bare Pnma-NiSi(010) (shortest cell edge along b), I atom (bonded to Hf, and to Si of the surface) of intact adsorbed HfI4, adsorbed at an areal density of 0.89/nm²; RPBE ΔSCF on r2SCAN+rVV10 geometries (remark: not checked against measurements; the thin slab distorts; the surface is metastable, as it has a lower form; partly dissociated, with a bond stretched by over 18%; at best metastable, as a reacted form is lower); I 3d5/2 binding energy shift relative to I bonded to Hf in gas-phase HfI4 (work function of the adsorbate-free surface added): -2.17 eV